Computed values

* V2HfSi in Fm-3m: LDA (remark: doubtful) N(E) within ~0.2 eV of EF 0.983 states/eV per atom, avg. Fermi velocity vF 1.888 10⁵ m/s
* Ta3NbC4 in C2/m, +2% biaxial strain in the (001) plane: r²SCAN N(E) within ~0.2 eV of EF 0.335 states/eV per atom, ΔE vs. the undeformed cell 18.59 meV per atom, avg. in-plane stress (+ = tension) 13.02 GPa